Within r²SCAN, MnNiP (P-62m) is found to have a Mn 3d contribution to N(EF) in states per eV per Mn atom of 0.37, a Ni 3d contribution to N(EF) in states per eV per Ni atom of 0.22 and a P 3p contribution to N(EF) in states per eV per P atom of 0.13.